{"compound": "reaction of [HfF2(OH)2(H2O)2] with HF in water to give [HfF3(OH)(H2O)2] and H2O", "method": "ωB97M-V/SMD//B3LYP-D4 with no outer waters", "remark": "not checked against measurements, and ωB97M-V/SMD's mean absolute error on binding constants is 8.1 log units", "decimal logarithm of the equilibrium constant K at 25 °C": 10.0, "standard Gibbs free energy of reaction at 25 °C [kJ/mol]": -57.4}